With HSE06, we obtain for B on Si's site with added H near the interface of Si4O5N2 on Si(001) (3.5 Å into the Si from interface 1) (remark: one site in one model; not checked against measurements) a defect passivation energy with chemical potentials set by H2 molecules (Fermi energy at Si midgap, negative if exothermic) of 0.21 eV.
With r2SCAN, we obtain for an H-decorated As vacancy near the interface of In0.5Ga0.5As grown pseudomorphically on InP(001) (0.8 Å into the In0.5Ga0.5As from interface 1) (remark: one site in one model; not checked against measurements) an E_pass (vs. H2 molecules, E_F at In0.5Ga0.5As midgap, exothermic if negative) of -0.18 eV.
With r2SCAN, we obtain for Si-site B complexed with H in the vicinity of the Si(001)–SiO2 interface (7.8 Å into the Si from interface 1) (remark: one site in one model; not checked against measurements) a defect passivation energy with chemical potentials set by H2 molecules (Fermi energy at Si midgap, negative if exothermic) of 0.52 eV.
With HSE06, we obtain for a near-interface O vacancy holding 2 H atoms at Al2O3 on (0001)-oriented 4H-SiC (0.8 Å into the amorphous Al2O3 from interface 1, the Si face, (0001), of 4H-SiC against Al2O3) (remark: one site in one model; includes a wider rearrangement of the stack; not checked against measurements) a passivation reaction energy E_r w.r.t. H2 molecules, with the Fermi energy at the centre of the 4H-SiC band gap (negative values exothermic) of -0.50 eV.
Calculations on Si on Ga's site with added H near the interface of Al2O3 on GaN(0001) (6.1 Å into the GaN from interface 1, the Ga face, (0001), of GaN against Al2O3) with HISS (remark: one site in one model; the passivant doesn't stay bonded at the defect; not checked against measurements) yield an E_pass (vs. H2 molecules, E_F at GaN midgap, exothermic if negative) of 1.17 eV.
Calculations on Fe on Ga's site with added H near the interface of Si3N4 on the polar faces of GaN (3.2 Å into the GaN from interface 1, the Ga face, (0001), of GaN against Si3N4) with r2SCAN (remark: one site in one model; its depth differs with its charge; not checked against measurements) yield an E_pass (vs. H2 molecules, E_F at GaN midgap, exothermic if negative) of 0.12 eV.
Calculations on a V_O–H pair near the monoclinic HfO2(001)/amorphous SiO2 heterointerface (5.9 Å into the monoclinic HfO2 from interface 1) with r2SCAN (remark: one site in one model; not checked against measurements) yield a passivation reaction energy (negative if exothermic) exchanging atoms with H2 molecules (Fermi level at mid-gap of monoclinic HfO2) of -1.02 eV.
Calculations on O vacancy decorated with 2 H atoms near the amorphous SiO2/amorphous InGaZnO4 interface (6.3 Å into the amorphous InGaZnO4 from interface 2) with HISS (remark: one site in one model; an unsure charge correction; a lower structure may be missing; the passivant doesn't stay bonded at the defect; includes a wider rearrangement of the stack; its depth differs with its charge; not checked against measurements) yield a passivation reaction energy referenced to H2 molecules, with the Fermi level at mid-gap of amorphous InGaZnO4 (negative = exothermic) of -3.72 eV.
With HSE06, we obtain for the Ga vacancy-H complex in the near-interface region of Al2O3 on As-terminated (001) In0.5Ga0.5As (5.4 Å into the In0.5Ga0.5As from interface 1, the upper As-terminated (001) face of In0.5Ga0.5As against Al2O3) (remark: one site in one model; the defect moves or rebonds away from this site; includes a wider rearrangement of the stack; not checked against measurements) an E_pass (vs. H2 molecules, E_F at In0.5Ga0.5As midgap, exothermic if negative) of 0.22 eV.
Calculations on Si-site N complexed with H in the vicinity of the Si(001)–HfO2 interface (8.2 Å into the Si from interface 2, the lower (001) face of Si against HfO2) with r2SCAN (remark: one site in one model; the passivant doesn't stay bonded at the defect; not checked against measurements) yield a defect passivation energy with chemical potentials set by H2 molecules (Fermi energy at Si midgap, negative if exothermic) of -0.60 eV.
Calculations on C replacing O, plus added H, near the interface of an amorphous Al2O3 layer on amorphous In3GaZn2O8 (0.3 Å into the amorphous Al2O3 from interface 1) with HISS (remark: one site in one model; includes a wider rearrangement of the stack; an unsure charge correction; the passivant doesn't stay bonded at the defect; not checked against measurements) yield a passivation reaction energy referenced to H2 molecules, with the Fermi level at mid-gap of amorphous In3GaZn2O8 (negative = exothermic) of -2.24 eV.
Calculations on an O vacancy with added H near the interface of amorphous La2O3 on amorphous SiO2 (1.8 Å into the amorphous La2O3 from interface 1) with r2SCAN (remark: one site in one model; the defect moves or rebonds away from this site; a lower structure may be missing; the passivant doesn't stay bonded at the defect; includes a wider rearrangement of the stack; an unsure charge correction; not checked against measurements) yield a passivation reaction energy referenced to H2 molecules, with the Fermi level at mid-gap of amorphous La2O3 (negative = exothermic) of -0.38 eV.
With HISS, we obtain for W on Ga's site with added H near the interface of amorphous Al2O3 on β-Ga2O3(-201) (0.3 Å into the β-Ga2O3 from interface 1) (remark: one site in one model; the passivant doesn't stay bonded at the defect; not checked against measurements) a passivation reaction energy (negative if exothermic) exchanging atoms with H2 molecules (Fermi level at mid-gap of β-Ga2O3) of -1.21 eV.
With HISS, we obtain for N replacing O, plus added H, near the interface of an amorphous HfO2 layer on amorphous In3GaZn2O8 (6.4 Å into the amorphous In3GaZn2O8 from interface 1) (remark: one site in one model; includes a wider rearrangement of the stack; its depth differs with its charge; the passivant doesn't stay bonded at the defect; not checked against measurements) a passivation reaction energy referenced to H2 molecules, with the Fermi level at mid-gap of amorphous In3GaZn2O8 (negative = exothermic) of -1.87 eV.